Computed values

When V$_{\mathrm{Zn}}$ migration in gahnite (ZnAl$_{2}$O$_{4}$) (ion charge: 2, path: the easiest) is calculated with HSE06 on a learned potential's paths, the migration barrier is 0.71 eV. We ran r2SCAN on the (010) surface of Mo2Ir3B5 (Imm2) (ending in half a plane of IrB over Ir) and found that its surface energy is 2.91 J/m2. We ran r2SCAN with HSE06 band edges on V$_{\mathrm{Al}}$ in wurtzite AlAs (No. 186) (remark: further charges may be stable) and found that its zero phonon line (electron capture at charge -2) is 0.89 eV, its relaxation energy (electron capture at charge -2) is 0.24 eV, its mean phonon energy (electron capture at charge -2) is 32 meV, its lower bound on the Huang Rhys factor (electron capture at charge -2) is 7.5, its classical barrier to nonradiative capture (electron capture at charge -2) is 0.45 eV and its emission peak if radiative (electron capture at charge -2) is 0.65 eV. When a random alloy of Cu0.75Ag0.25InTe2 (I-42d) is calculated with r2SCAN+rVV10, the mixing energy is 3.3 meV/atom, the interaction parameter is 0.070 eV per shared site, the density is 6.02 g/cm³ and the volume above Vegard's law is 0.0 %.